{"compound": "Fe2As", "space_group": "Amm2", "system": "(120) surface", "method": "DFT (r2SCAN)", "work function Φ [eV]": 4.49}